β-Si3N4(0001) with 6.0 NH2 and 6.0 NH per nm², surface N atom (bonded to 2 H and Si, and to W of the adsorbate; donating 2 H bonds to N; 0.1 Å below the adsorbate-free surface's top heavy atom) beside intact adsorbed WF6, coverage 0.67 per nm² | r²SCAN ΔSCF on r²SCAN+rVV10 geometries (remark: its lab check passed, but had no case like this) | binding energy Eb of the nitrogen 1s level with respect to the vacuum level of the surface without adsorbates (calibrated to one measured line) 402.85 eV | N 1s CLS relative to the substrate component 2.43 eV | N 1s BE shift from the substrate line (initial-state part only) 1.94 eV | final-state contribution to the N 1s core-level shift relative to the substrate peak 0.49 eV